Calculated properties

CdTl4P4S (space group R3m), at 1 GPa | r2SCAN+SOC | mean atomic volume: 26.5 A^3/atom
HgZn3Te2S2 (space group Cm) | r²SCAN | HgZn3S4–HgZn3Te4 mixing energy (Cm endmembers as reference): 73.90 meV per atom
MoMn2Al (space group Fm-3m) | rVV10 | net spin moment: 0.26 μB per atom
IrB (space group P-6m2) | GGA-PBEsol | density of states within about 0.2 eV of the Fermi energy: 0.403 states/eV per atom | mean Fermi velocity ⟨vF⟩: 4.432 10⁵ m/s